Simulation summary

LDA run on Ni3Cu2Ag3Sn4 (P2/m) finished: mean density of states in a window of roughly ±0.4 eV centred on EF = 0.423 states/eV per atom